r²SCAN, for its lowest face run on SrPtGa [Pnma] finished: surface energy = 0.54 J/m², work function = 2.32 eV